Computed values

[r²SCAN+rVV10] β-Si3N4(0001) with 6.0 NH2 and 6.0 NH per nm², band of the symmetric N-H stretch of NH2 bonded to Hf (the lower in wavenumber of 2 such; one mode per cell) at the reacting site before the step N-HfCl(NH2)2* + NH3 → N-Hf(NH2)3* + HCl (earlier: HfCl4 binds at N-H and loses Cl as HCl, then NH3 replaces the grafted group's Cl with NH2, releasing HCl (twice)), 1.5 nm² cell: mean length of the stretching bonds = 1.019 Å, Cartesian force constant between the bond's two atoms (along the bond) = 39.6 eV/Å²